Simulation summary

When tetragonal RbCo2Se2 (I4/mmm, tetragonal) is calculated with HSE06 hybrid DFT, the net moment is 1.0 μB per atom.